[PET-OMAD-S+D3(BJ) (machine-learned potential)] ZnSiN₂ (space group R3m), (112̄0) face, 7.6 Å film: surface energy γ = 1.65 J m⁻²